Compound  Space group  Functional  Remark  E_form [eV atom⁻¹]  experiment
WTiZrSnS₈  P-1  HSE06 hybrid DFT  -  -0.96  -
CrCuTe₄  P2/m  PET-OMat-S (machine-learned potential)  -  -0.12  -
Pb₂O₃  R-3  GGA-PBEsol  -  -0.99  Pb2O3 (P21/c): formation enthalpy = -491.7 kJ/mol, or -1.019 eV/atom (298 K)
AlPbTe₃  P-31m  rev-vdW-DF2  -  -0.16  -
Sr₂PdAgP₂  P-6m2  SCAN  doubtful: it includes the strain energy of another functional's geometry  -1.00  -
TaNbMo8  P-1  GGA-PBEsol  -  -0.09  -
RuPt₅  C2/m  PET-MAD-S 1.6 (machine-learned potential)  -  0.02  -
CsRbHCl  R3m  WC  -  -1.08  -
SrTaIr  P4/nmm  DFT-LDA  -  -0.34  -
Li2CuSbS4  I-4  r2SCAN meta-GGA  -  -0.78  -
CrCoNi₃  Cm  GGA-PBEsol  -  0.01  -
Ba₄SrO₅  I4/m  r²SCAN+D4  -  -2.83  -
La2NiPtSi2  Pc  MACE-MPA-0 (machine-learned potential)  -  -0.94  -
Sn₂Zn₃SeTe₄  R-3m  r²SCAN+rVV10  -  -0.29  -
CaCu₃Si  I4mm  DFT-LDA  -  -0.23  -
In4TeSe2S  Pm  MACE-MPA-0+D3(BJ) (machine-learned potential)  -  -0.46  -
AlLaSn  P4/nmm  MACE-MPA-0 (machine-learned potential)  -  -0.45  -
SrMg2Sn2  I4/mmm  PET-OMAD-S (machine-learned potential)  -  -0.47  -
AlBiO₄  P3₁21  r²SCAN+D4  -  -1.66  -
HfSi2GeO8  Cmmm  WC  doubtful: it includes the strain energy of another functional's geometry  -2.57  -
VPdS₂  R-3m  GGA-PBEsol  -  -0.79  -
AuMnSb  P4/nmm  r2SCAN meta-GGA  not the ground state; doubtful  0.04  -
HfTiLi  P4/nmm  PET-OMAD-S (machine-learned potential)  -  0.16  -
CsHSe  P2₁/m  r²SCAN+D3(BJ)-ATM  -  -0.86  CsHSe (Pm-3m): formation enthalpy = -36.7 kcal/mol (298 K)